Simulation summary

BaCrF5 (space group P212121) by r²SCAN+rVV10 -> density 4.97 g/cm^3, decomposition energy (negative if stable) -87 meV atom⁻¹, cohesive energy per atom 5.17 eV/atom
CN₆Si₄Y₂ (space group P2₁/c) by r2SCAN meta-GGA -> ΔH_f -1.4 eV/atom
Al₂K₇Sb₅ (space group P2₁/m), (101̄)-oriented surface by r²SCAN+rVV10 -> surface energy γ 0.4 J m-2
AgErTe₂ (space group P4̄2₁m) by r²SCAN+rVV10 -> ΔH_f -1.1 eV/atom
Ge₂O₆Si (space group Ibam) by r²SCAN, at 300 K with vibrations -> r2SCAN volume at 300 K including vibrational effects 15.13 Å^3/atom
GeNdZn (space group P6₃/mmc), (101̄4)-oriented surface by RPBE (remark: on (10−14), next to Nd and Zn) -> dissociative chemisorption energy of CO₂ with fragments on neighbouring sites at the RPBE level -1.31 eV
AgMgF3 (space group R-3c) by r2SCAN meta-GGA -> density 5.27 g/cm^3, decomposition energy (negative if stable) -11 meV atom⁻¹, cohesive energy per atom 4.22 eV/atom
FeO₅SbSr (space group C2/c) by HSE06 hybrid DFT -> computed minimum direct energy gap 3.98 eV
Ho2Al3 (space group Fdd2), (001) surface by r2SCAN meta-GGA -> surface energy γ 1.5 J m-2
La₄NiO₈ (space group Cmmm) by r²SCAN+U+rVV10 -> ΔH_f -3.1 eV/atom
Y7MoNi8Bi8 (space group F-43m) by HSE06 hybrid DFT -> computed band gap E_g 0.2 eV
orthorhombic Ca₂Si, start: r²SCAN by G₀W₀@r²SCAN -> smallest direct energy gap from single-shot GW with r²SCAN orbitals and eigenvalues 0.86 eV, energy difference between the lowest direct and fundamental quasiparticle gaps (G₀W₀, r²SCAN starting point) 0.00 eV; vs measured: band gap = 0.9 eV (298 K, from conductivity slope or optical absorption edge, not stated which)
Ag2GeTe2S (space group Cmc21), neutral Ag vacancy, Ag-rich by r2SCAN meta-GGA -> E_f 0.4 eV
InS (space group Pnnm) by r2SCAN meta-GGA -> computed band gap E_g 1.8 eV; vs measured: band gap = 1.9 eV (orthorhombic)
LiPt₃Sc₄ (space group I4/mmm), (101)-oriented surface by r2SCAN meta-GGA -> electron work function 3.0 eV
BHf₃N₄Sc₂ (space group C2/m) by r2SCAN meta-GGA -> density 9.60 g/cm^3, decomposition energy (negative if stable) 69 meV atom⁻¹, cohesive energy per atom 7.05 eV/atom, electronic DOS g(E_F) 0.15 per eV per atom